[HISS] a C dangling bond (backed by three Si) near the interface of SiO2 on the polar faces of 4H-SiC, 0.8 Å into the 4H-SiC from interface 2, the C face, (000-1), of 4H-SiC against SiO2, total charge 0, reaction: C-H + HCl → C-Cl + H2 (remark: one path at one site in one model; not checked against measurements): energy of the initial state relative to the neutral passivated site alone and HCl in the gas = 0.27 eV, energy of the transition state relative to the neutral passivated site alone and HCl in the gas = 7.04 eV, energy of the final state relative to the neutral passivated site alone and HCl in the gas = 2.83 eV, reaction energy from separated reactants to separated products = 2.75 eV